Computed values

crystal; space group; system; functional; remark; result
ScNaV₂O₇; C2, #5; -; r2SCAN; -; electron effective mass 1.96 electron masses
NbSi₂O₆; P3̄1m, #162; +0.75% [0001] uniaxial strain; r2SCAN; -; mean transverse strain -0.180 %
TiV3Te8; R-3m; spins 120° order; LDA; -; calculated band gap 0.0 eV
AgNiAl₂; Pmma, #51; -; PET-OMat-S (machine-learned potential); -; formation energy -0.3 eV per atom
ZnHg₅S₂Te₄; P3m1, #156; -; PET-OMat-S (machine-learned potential); -; formation energy -0.2 eV per atom
Hf₂RuAl₃; P6₃/mmc, #194; uniaxial ε_[112̄0] = +3.6%, ε_⊥ = 0; r2SCAN; -; "mean distance to the nearest neighbour 2.730 Å; shortest distance from Ru to its first shell of neighbours 2.599 Å; longest distance from Ru to its first shell of neighbours 2.618 Å"
La₂InTe; R3̄m, #166; -; PBEsol; -; bulk modulus 52 GPa
MnPd₅P; P4/mmm, #123; -; PBEsol; -; formation energy -0.4 eV per atom
ZrV3Co4Ge4; Pm; on the lattice of V3WCo4Ge4; HSE06; -; density of states within about 0.4 eV of the Fermi level 0.361 states/eV per atom
CoSeS; Pmn21; spins ferromagnetic; optB86b-vdW; -; "density of states within about 0.4 eV of the Fermi level 0.734 states/eV per atom; spin polarisation near the Fermi level 1.51 %; largest spin moment on one atom 0.214 μB"
RbKSe5; Cm; -; LDA; doubtful: it includes the strain energy of another functional's geometry; formation energy -0.6 eV per atom
Pt₂PbSi₂; P6₃/mmc, #194; -; HSE06; -; volume 18 Å³ per atom